Computed values

| Formula | Case | Functional | Remark | Result |
|---|---|---|---|---|
| N on O's site with added H near the interface of amorphous HfO2 on amorphous InGaZn4O7 | 2.7 Å into the amorphous InGaZn4O7 from interface 1 | HISS | one site in one model; a metastable level in HSE06; the glass itself may hold the carrier; the passivant doesn't stay bonded at the defect; includes a wider rearrangement of the stack; an unsure charge correction; its depth differs with its charge; the same calculation in HSE06 missed its lab check | E_t − E_v (+5/+4), a-InGaZn4O7 2.79 eV |
| interstitial In near the interface of amorphous Al2O3 on amorphous InGaZn4O7 | 4.6 Å into the amorphous Al2O3 from interface 1, bonded to 5 O at charge +3, bonded to 1 Al + 3 O at charge +1 | TASK | one site in one model; one charge is only metastable; includes a wider rearrangement of the stack; not converged with the cell's size; the same calculation in HSE06 missed its lab check | E_t − E_v (+3/+2), a-InGaZn4O7 2.29 eV |